Experimentally, ZnS (P63mc) has a band gap of 3.83 eV (8H). With HISS, we obtain for 8H-zinc sulphide a calculated bandgap of 3.94 eV.

Calculations on GeSi2 (P-3m1) (-0.5% biaxial strain in the (0001) plane) with GW (G0W0@HSE06) yield a calculated bandgap of 1.23 eV.

With DFT-r2SCAN, we obtain for the cadmium antimonide Cd3Sb2 (P-3m1, no. 164) a calculated bandgap of 0.00 eV.

With DFT-HSE06, we obtain for 2H-cuprous aluminate (-3.6% biaxial strain in the (11-20) plane, other dimensions held) a calculated bandgap of 3.66 eV.

Calculations on Hf3Se4Te2 (P3m1) with HSE06+D3(BJ) yield a calculated bandgap of 0.00 eV.

Calculations on rock-salt tantalum monocarbide (Fm-3m, no. 225) (+0.8% biaxial strain in the (110) plane) with HSE03+SOC yield a calculated bandgap of 0.00 eV.

With r²SCAN+rVV10, we obtain for Ba3Hf2PbO9 (P-3m1) a calculated bandgap of 3.57 eV.

With WC, we obtain for Ca2Ir intermetallic (Fm-3m, no. 225) a calculated bandgap of 0.00 eV.

Calculations on MgAgAs-type ScAuSn (at 8 GPa) with DFT-HSE06 yield a calculated bandgap of 0.36 eV.

Experiment gives WTe2 (1T', 6-layer polytype) a band gap of 0.06 eV (quantum spin Hall monolayer on bilayer graphene/6H-SiC, ARPES). With TPSS, we obtain for tungsten telluride (P-6m2, no. 187) a calculated bandgap of 0.95 eV.

Measurements on unstrained Cu3N (Pm-3m) find a band gap of 1.75 eV. With CAM-B3LYP, we obtain for anti-ReO3 copper(I) nitride (-1.5% uniaxial strain along [111]) a calculated bandgap of 3.58 eV.

With N12-SX, we obtain for the hafnium iron nickel silicide HfFeNiSi2 (I-4m2, no. 119) (-1.6% uniaxial strain along [001]) a calculated bandgap of 0.00 eV.

Calculations on Hf2Zn2Sn intermetallic (Cmmm, no. 65) with HSE03 yield a calculated bandgap of 0.00 eV.

With DFT-HSE06, we obtain for the gallium aluminum nitride GaAlN2 (Pmmn, no. 59) (+3% shear strain between [010] and [001]) a calculated bandgap of 3.49 eV.

With WC, we obtain for the zinc mercury selenide ZnHg3Se4 (I-42m, no. 121) a calculated bandgap of 0.00 eV.

With DFT-PBEsol, we obtain for zinc titanium nitride (I-42d, no. 122) (+1.5% biaxial strain in the (001) plane) a calculated bandgap of 1.73 eV.